Calculated properties

r²SCAN with a full core hole run on amorphous In-Ga-Zn oxide (In:Ga:Zn = 5:1:6), O atom (neighbours Zn at 2.00 Å (which has 4 O), Zn at 2.19 Å (5 O), In at 2.19 Å (6 O), In at 2.21 Å (6 O)), defect-free, quenched sample 3, 1 eV broadening, energy scale calibrated to ZnO's measured peak (remark: not checked against measurements; a learned potential made the glass) finished: O K-edge XANES peak height (absolute cross section, peak 1 of 2) = 0.83 Mb, O K-edge XAS intensity at the top of peak 2 of 2 (as a cross section) = 1.17 Mb